{"compound": "amorphous SiO2 terminated with free OH groups at 1.4 per nm²", "system": "etch step (*O)3Si(OH) + HF(g) → (*O)2SiF(OH) + *OH (HF breaking the Si-O back bond, with a neighbouring group of the surface as the proton's relay), surface Si with pre-reaction bonds to O of 1.62, 1.64, 1.64 and 1.66 Å, of which the 1.64 Å one breaks, lateral cell area 1.45 nm²", "method": "HSE06-D3(BJ)//r²SCAN+rVV10", "remark": "one patch of a glass that a learned potential made; one site of one small amorphous model; the surface is metastable, as it has a lower form", "theoretical thin-slab energy gap before the reaction step, taking surface states into account [eV]": 6.90, "vacuum-aligned HOMO level of the starting slab [eV]": -8.95, "lowest unoccupied orbital energy of the initial slab on the absolute vacuum scale [eV]": -2.05}
{"compound": "clean Si(111)-2×2 with adatoms", "system": "reaction BCl3(g) → BCl2* + Cl* (dissociative adsorption; BCl2 goes to the Si rest atom and Cl to the Si adatom) at an adatom and the nearest rest atom (bare Si and bare Si), simulation cell of area 1.54 nm²", "method": "HSE06-D3(BJ)//r²SCAN+rVV10", "remark": "its k-points omit Γ, so the gap may be too wide", "theoretical E_LUMO − E_HOMO of the thin slab before the step (surface states counted) [eV]": 1.11, "vacuum-referenced highest occupied level of the unreacted slab [eV]": -5.26, "position of the initial slab's lowest empty electronic state relative to E_vac [eV]": -4.16, "theoretical thin-slab E_g at the TS including surface states [eV]": 1.08, "theoretical final-state thin-slab band gap (products adsorbed, surface states included) [eV]": 1.01}
{"compound": "amorphous Si3N4 with 4.3 NH2 and 4.3 NH per nm²", "system": "etch step (*N)3Si(NH2) + HF(g) → (*N)3SiF + NH3(g) (HF replacing NH2, with a neighbouring group of the surface as the proton's relay), at the Si that starts bonded to N at 1.73, N at 1.73, N at 1.79 and N at 1.79 Å, whose 1.73 Å bond breaks, 1.16 nm² cell", "method": "HSE06-D3(BJ)//r²SCAN+rVV10", "remark": "one patch of a glass that a learned potential made; one site of one small amorphous model; the surface is metastable, as it has a lower form", "theoretical thin-slab energy gap before the reaction step, taking surface states into account [eV]": 4.34, "vacuum-aligned HOMO level of the starting slab [eV]": -5.17, "lowest unoccupied orbital energy of the initial slab on the absolute vacuum scale [eV]": -0.83}